{"formula": "InAu6Y2", "sg": "C2/m", "xc": "r²SCAN", "V/N [A^3/atom]": 20.4}
{"formula": "Sn3Ga2", "sg": "R-3c", "xc": "r²SCAN", "Ga 4s electron count per atom (filled states)": 1.3, "occupied Ga 4s band center relative to the Fermi level [eV]": -5.89, "Ga 4p electron count per atom (filled states)": 2.0, "occupied Ga 4p band center relative to the Fermi level [eV]": -3.99, "Sn 5s electron count per atom (filled states)": 1.5, "occupied Sn 5s band center relative to the Fermi level [eV]": -6.61}
{"formula": "NiMgBaF7", "sg": "P21/c", "xc": "r2SCAN+U", "absolute value of the nuclear quadrupole coupling constant of magnesium [MHz]": 3.67, "highest NQR transition frequency for Mg [MHz]": 1.02, "nickel electric field gradient (V_zz) [×10²¹ V/m²]": 13.8, "η_Q(Ni)": 0.29, "absolute value of the nuclear quadrupole coupling constant of nickel [MHz]": 54.2, "highest NQR transition frequency for Ni [MHz]": 27.5}
{"formula": "YbAg2Si2", "sg": "I4/mmm", "xc": "r²SCAN", "elastic constant C11 [GPa]": 150, "elastic constant C12 [GPa]": 47.0, "elastic constant C13 [GPa]": 70.1, "elastic constant C33 [GPa]": 165, "elastic constant C44 [GPa]": 53.4, "elastic constant C66 [GPa]": 41.6}
{"formula": "SnAg4Pd", "sg": "C2/m", "xc": "r²SCAN", "remark": "metallic, and in good metals electrons carry most of the heat", "ratio of bulk modulus to shear modulus": 4.64, "longitudinal elastic wave velocity (v_l) [km/s]": 3.65, "transverse elastic wave velocity v_t [km/s]": 1.49, "mean sound speed [km/s]": 1.69, "T_D [K]": 193, "κ_min [W/mK]": 0.54}
{"formula": "CoCu3Cs2F10", "sg": "P-1", "xc": "r2SCAN+U", "E_hull [meV/atom]": 0.0, "density [g/cm³]": 4.72}
{"formula": "In3Ag5Mg2", "sg": "C2/m", "xc": "r²SCAN", "hyperbolic bandwidth [eV]": 0.00, "mean interband ε″ (800–2500 nm)": 50}
{"formula": "Cr3RuN", "sg": "Pm-3m", "xc": "r²SCAN", "abs. cross section per particle volume (small sphere in water, 400–700 nm) [μm²/μm³]": 14, "abs. cross section per particle volume (small sphere in water, 700–1350 nm) [μm²/μm³]": 3.4}